Calculated properties

Task: estimate the optB88-vdW//rev-vdW-DF2 result for the elementary step H2* → 2H* on Mo(110) in the presence of 3.6 PF3* per nm² (supercell area of 1.12 nm²) (remark: the same calculation in rev-vdW-DF2 missed its lab check on clean surfaces' barriers; it may split as it lands).
Answer: forward barrier E_a,fwd, referenced to the adsorbed reactant 0.18 eV

Q: What does HSE06 give for a complex of Si-site Ga and Si-site Zr in α-quartz SiO2 (spin state with total moment 2 μB for defect charge +1 and 1 μB for defect charge 0, metastable form of the defect at charge +1) (remark: the same atoms are lower as another defect)?
A: The ε(0/+) − E_v is 0.16 eV and the E_c − ε(0/+) is 7.67 eV.

Task: estimate the DD-PBE0 on HSE06 geometries result for a complex of Zr-site Hf and an O interstitial in monoclinic ZrO2 (charge -1, spin 1/2, about C1 symmetry, nucleus: Zr with 8 O at 2.07 to 2.33 Å, 2.11 Å from the atom with the most spin) (remark: this charge is never the stable one; the isotropic part lacks core polarization).
Answer: ⁹¹Zr dipolar hyperfine term T (A∥ = a_iso + 2T) 0.34 MHz

Task: estimate the r2SCAN+rVV10 result for a surface Ge atom (bonded to Si and 2 Ge, and to O of the adsorbate; 0.6 Å below the adsorbate-free surface's top heavy atom) beside intact adsorbed O3 on bare Si0.5Ge0.5(100) in the p(2×2) buckled-dimer reconstruction (surface coverage 0.82 nm⁻²) (remark: one random arrangement of the alloy; at best metastable, as a reacted form is lower).
Answer: interatomic distance between bonded Ge and Si atoms 2.42 Å, Ge–Ge bond length 2.44 Å and bond length between surface Ge and adsorbate O 1.87 Å

Q: What does r2SCAN + one-dimensional multiphonon theory with HSE06 coupling give for Ge-site Os in rutile GeO2 (total magnetic moment 3 μB for q = +1 and 2 μB for q = 0) (remark: the spin is unsure; other routes probably dominate; such values missed their lab check badly, and real capture can be far faster)?
A: The direct NMP electron capture cross section, 300 K, charge state +1 is 8e-18 cm² and the hole trapping cross-section at 300 K, direct multiphonon mechanism, trap charge 0 before capture is 7.7e-21 cm².

Task: estimate the r2SCAN result for Zn2SnO4 (P4122) with a 3.12% Hf fraction on the Zn sublattice (7.7×10²⁰ cm⁻³) (ordered neutral dopant array, site with 6 oxygen neighbours, undoped r2SCAN cell, site symmetry 2) (remark: not checked against measurements).
Answer: average distance from Hf to its nearest neighbors 2.083 Å, smallest first-neighbour distance around hafnium 2.010 Å, length of the longest bond between hafnium and its nearest neighbours 2.167 Å, off-site displacement of the hafnium atom 0.06 Å and average nearest-neighbor distance of the replaced atom in the undoped crystal 2.123 Å

Task: estimate the PBEsol result for H_i at the t-MoSi2(110)/Ti(0001) commensurate interface (1 solute per 0.71 nm², 4:9 surface unit cell match, twist angle 0.1°, Ti strain 2.8% and 2.5%) (remark: the same calculation in r2SCAN missed its lab check; an idealized interface, with no sites tried inside the Ti; the conductor would break within itself first).
Answer: Rice-Wang ΔW_sep per solute, solute retained on the cleaved Ti surface (< 0 embrittling) -0.43 eV

Q: What does RPBE ΔSCF on r2SCAN+rVV10 geometries give for an N atom (bonded to C and W) of intact adsorbed W(NtBu)2(NMe2)2 on clean, distorted cubic TaN(100) surface (surface coverage 0.65 nm⁻²) (remark: not checked against measurements; the thin slab distorts; the surface is metastable, as it has a lower form; the slab is probably too thin, so it may be 0.4 eV off; at best metastable, as a reacted form is lower; a bond of the surface opens)?
A: The core-level N 1s binding-energy shift (relative to N bonded to C and W in gaseous W(NtBu)2(NMe2)2, after adding the adsorbate-free surface's work function) is -1.93 eV.

Q: What does HSE06 ΔSCF on r2SCAN geometries give for an In atom (with a share of the trapped electrons; neighbours O at 2.10, 2.17, 2.21 and 2.33 Å; H at 1.93 Å; nearest metal In at 2.98 Å; 1.68 Å from the defect) at an O vacancy holding one H (charge -1; as H on metal; the missing O was bonded to 3 In; nearest metals In at 1.7 Å, In at 1.8 Å, In at 2.2 Å, Zn at 3.1 Å and In at 3.2 Å) in amorphous InGaZnO4 (remark: not checked against measurements; a learned potential made the glass; it may ionize in a larger cell; metals trap two of the electrons, and in HSE06 such forms are almost never as stable as charge +1; without the cell's charged background, about 0.2 eV higher per unit of positive charge)?
A: The In 3d binding energy relative to the average for indium in the defect-free film is -0.76 eV.

Q: What does HSE06 on r2SCAN geometries give for an O atom (bonded to 2 Ga and 1 Zn; 3.71 Å from the defect) at interstitial H (charge +1; as a hydroxyl; nearest metals Ga at 2.3 Å, Ga at 2.6 Å, In at 2.7 Å, Ga at 2.8 Å and In at 3.0 Å) in In-Ga-Zn oxide (amorphous, 1:2:1 metal atomic ratio) (remark: such values missed their lab check; a learned potential made the glass)?
A: The ¹⁷O quadrupole coupling constant (C_Q) is 5.53 MHz.

Q: What does RPBE//rev-vdW-DF2 give for H loss from SiH3N(CH3)2* to give SiH2N(CH3)2* and H* on the Si-terminated (111) facet of NiSi2 already carrying 15.6 Ni adatoms per nm² (supercell area of 1.15 nm²)?
A: The forward barrier E_a,fwd, referenced to the adsorbed reactant is 0.53 eV and the apparent activation energy relative to the gas-phase reactant is -0.54 eV.

Task: estimate the r2SCAN ΔSCF on r2SCAN+rVV10 geometries result for a Zn atom (bonded to 2 C, and to F and 2 Al of the surface) of intact adsorbed ZnEt2 on (0001) surface of AlN with three fluorine atoms for every four outermost aluminum atoms (surface coverage 1.00 nm⁻²) (remark: its lab check passed, but had no case like this; the slab has an unscreened polarization field; the slab's own field lowers the top's lines by roughly 0.55 eV against the substrate's; its calibration, in a metal, may not carry over; at best metastable, as a reacted form is lower; a bond of the surface opens).
Answer: binding energy E_b of the zinc 2p3/2 level with respect to the vacuum level of the surface without adsorbates (calibrated to one measured line) 1029.43 eV

Q: What does ωB97M-V//ωB97X-D3(BJ) give for the gas-phase reaction MoO2Br2 + Si(NH2)4 → MoO2(NH2)Br + SiBr(NH2)3 (second reactant: a molecular model of an amino group; surface modeled: silicon nitride) (remark: not checked against measurements; the pair has a much lower bound form, so the molecule may stay on the site instead)?
A: The molar reaction enthalpy Δ_rH at T = 298 K is 3.4 kJ mol⁻¹, the ΔG_r at 1 bar and 100 °C is -6.5 kJ mol⁻¹, the ΔG_r at 1 bar and 200 °C is -9.4 kJ mol⁻¹, the ΔG_r at 1 bar and 300 °C is -12.3 kJ mol⁻¹ and the ΔG_r at 1 bar and 400 °C is -15.3 kJ mol⁻¹.

Q: What does HSE06 give for a silicon monovacancy near the interface of SiO2 with the (111) face of silicon (4.7 Å on the Si side of interface 2, site bonded to 4 Si atoms) (remark: one site in one model; one charge is only metastable; a nearby site is lower; a lower state of another sort isn't counted; includes a wider rearrangement of the stack; its rebonding leaves an atom further out short of a bond; not converged with the cell's size; this method missed its lab check)?
A: The +2/+1 CTL with respect to the VBM of Si is -0.21 eV, the distance of the (+2/+1) trap level below E_C of Si is 1.34 eV, the Fermi level above the amorphous SiO2 VBM at which charge states +2 and +1 have equal formation energy is 3.43 eV and the conduction band minimum of amorphous SiO2 minus the (+2/+1) charge transition level is 4.04 eV.

Task: estimate the DD-r2SCAN result for Br on O's site in bixbyite In2O3 [Ia-3] (net spin 0 μB at charge +3 and 1 μB at charge +2) (remark: from an extrapolated curve; such values missed their lab check).
Answer: lattice relaxation energy in charge state +3, starting from the relaxed structure of charge state +2 1.94 eV and Huang–Rhys factor S for relaxation in charge state +3 from the geometry of charge state +2 53

Q: What does rev-vdW-DF2 give for the reaction Ru(dmbd)(CO)3* → Ru(CO)3* + dmbd* on Al-terminated RuAl(100) precovered with 16.1 H per nm² (1.61 nm² cell, dmbd: 2,3-dimethylbutadiene) (remark: DFT didn't follow the whole path)?
A: The r(Ru···C) of the scissile bond in the transition structure is 2.20 Å, the magnitude of the imaginary vibrational wavenumber at the saddle point, slab kept rigid is 80 cm^-1, the net Bader charge of the adsorbate at the transition state is -1.72 e and the ZPE correction to E_a,fwd is -0.03 eV.

Q: What does r2SCAN-D4//ωB97X-D3(BJ) give for the gas-phase ligand exchange VOCl3 + Al(N(CH3)2)3 → VO(N(CH3)2)Cl2 + Al(N(CH3)2)2Cl (remark: not checked against measurements; one step's saddle wasn't found in DFT)?
A: The relative enthalpy ΔH of the singlet TS in step 1 of 2 at 298 K (separated reactants as zero) is -45.2 kJ mol⁻¹.

Task: estimate the PBEsol result for Ti_2 on clean Ge(100)-p(2×2) with buckled dimers (best structure found, including reacted configurations) (remark: the same calculation in r2SCAN+rVV10 missed its lab check; it reacts with the surface, and a lower structure may well be missing).
Answer: per-atom energy with the bulk metal as zero 0.05 eV and per-atom atomization energy of the supported cluster, to free atoms and the bare surface 5.77 eV

Task: estimate the LC-ωPBE-D3(BJ)/SMD//B3LYP-D4 result for aqueous-phase Si–N bond cleavage by H2O in the silicon nitride model cluster Si(OH)3-NHSiH3 (pure water, 6 explicit water molecules added, via the associative pathway) (remark: this method missed its lab check; the change with temperature is unreliable; ωB97M-V's Si-N barriers are far below those from measured etch rates).
Answer: base-10 logarithm of the per-bond Eyring rate (s⁻¹) in neat water at 80 °C 0.8 and base-10 logarithm of the per-bond Eyring rate (s⁻¹) in neat water at 160 °C 1.1

Q: What does r2SCAN give for a complex of Ga-site Mn and N-site S in hexagonal GaN (total magnetic moment 3 μB for q = +2 and 4 μB for q = +1) (remark: the pair isn't bound at some charges)?
A: The offset ΔQ of the potential energy curve minima for charge states +2 and +1 is 1.49 amu^½ Å and the ΔR_max between charge states +2 and +1 is 0.14 Å.

Q: What does DD-r2SCAN give for W at an interstitial site in monoclinic HfO2 (total magnetic moment 1 μB for q = +3 and 0 μB for q = +2) (remark: such values missed their lab check)?
A: The full width at half maximum of the emission band at 0 K for electron capture at charge +3 is 0.46 eV.

Q: What does B3LYP-D4/C-PCM give for the second intermediate in the aqueous cleavage of the Ge-O bond of Ge(OH)F2-OSiH3 (a cluster model of SiGe's oxide) by H2O2 (keeping its O-O bond) (3 further explicit waters, etchant at 1 mol/L, associative path; at this point: adduct)?
A: The germanium–oxygen separation along the bond to the leaving group is 1.779 Å.

Task: estimate the result of a mean-field microkinetic model on RPBE//rev-vdW-DF2 (worse than guessing on published processes) for Ir thermal ALD (Ir(EtCp)(CHD)/purge/O3/purge) on Ir(100) (doses: 10 Pa for 2 s then 100 Pa for 10 s, with 5 s purges, chd: 1,3-cyclohexadiene) (remark: this model missed its lab check; the model has no sink for the precursor's carbon, so any that stays limits growth; etching; that may be false, as this functional puts deposition too far uphill; etching may be this functional's error).
Answer: net Ir deposition per ALD cycle at 100 °C -1500 atoms/nm², net Ir deposition per ALD cycle at 200 °C -1.5e+07 atoms/nm², net Ir deposition per ALD cycle at 300 °C -1.2e+07 atoms/nm² and net Ir deposition per ALD cycle at 400 °C -1e+07 atoms/nm²

Q: What does rev-vdW-DF2//r2SCAN+rVV10 give for the reaction I(g) → I(surface) on Al(100) + 12.6 I/nm² (adsorbed on the bare surface) (1.27 nm² supercell) (remark: r2SCAN+rVV10 missed its lab check; a lower structure may exist; a rebuilt layer, which a real surface needn't reach)?
A: The mean energy change of the reaction on going from zero to this coverage is -2.31 eV.